alpha-Al2O3 [R-3c], Pd on Al's site, charge +1, no free-carrier scattering, 1e20 defects/cm³ / HSE06 (partly with r2SCAN force constants) + T-matrix and Boltzmann transport (remark: the same calculation in r2SCAN missed its lab check on dopants that give free carriers) / ⟨τph-def⁻¹⟩ at 2 THz (mass difference only) 0.84 ns⁻¹ / ⟨τph-def⁻¹⟩ at 3 THz (mass difference only) 6.9 ns⁻¹ / ⟨τph-def⁻¹⟩ at 4 THz (mass difference only) 54 ns⁻¹ / ⟨τph-def⁻¹⟩ at 6 THz (mass difference only) 170 ns⁻¹ / ⟨τph-def⁻¹⟩ at 8 THz (mass difference only) 78 ns⁻¹ / ⟨τph-def⁻¹⟩ at 12 THz (mass difference only) 41 ns⁻¹